DFT results

We ran DFT (PBEsol) on a cobalt atom occupying a nickel lattice site in ilmenite-type NiMnO₃ (1 in every 8 substituted) and found that its lattice parameter a is 4.839 Å, its unit-cell edge length c is 13.37 Å, its average bond length at the dopant site (6 nearest neighbors) is 2.005 Å and its change in average atomic volume is 0.168 %.